Calculated properties

## ZnO (P63mc) with Ga on 6.25% of the Zn sites (2.6×10²¹ cm⁻³), periodic array of neutral dopants, at the undoped r2SCAN lattice, no spin-orbit coupling
TASK on r²SCAN geometries results
remark: not checked against measurements
rigid-band E_F − E_CBM of the pure host at equal electron concentration: 1.711 eV
electronic density of states at E_F from the undoped band structure, rigidly filled with the same number of conduction electrons: 3.2e+21 per eV per cm³